Simulation summary

With r²SCAN on HSE06 geometries, we obtain for Li replacing Al (Li_Al) in wurtzite AlN (charge +1, spin 3/2, about C3v symmetry, nucleus: Al with 4 N at 1.87 to 1.91 Å, 3.14 Å from the atom with the most spin, mean of 3 alike) (remark: the isotropic part lacks core polarization) an isotropic ²⁷Al HFCC of -2.96 MHz and a ²⁷Al dipolar hyperfine coupling b (A_∥ = a_iso + 2b) of 0.38 MHz.